{"formula": "low-density amorphous InGaZnO4 (5.24 g/cm³)", "case": "O atom (bonded to 1 In, 1 Ga and 1 Zn; 3.78 Å from the defect) at interstitial H (charge +1; as a hydroxyl; nearest metals Zn at 2.7 Å, Zn at 2.7 Å, Zn at 2.7 Å, Zn at 3.5 Å and In at 3.8 Å)", "xc": "HSE06 on r2SCAN geometries", "remark": "such values missed their lab check; a learned potential made the glass", "¹⁷O NMR quadrupolar coupling parameter C_Q [MHz]": 4.92}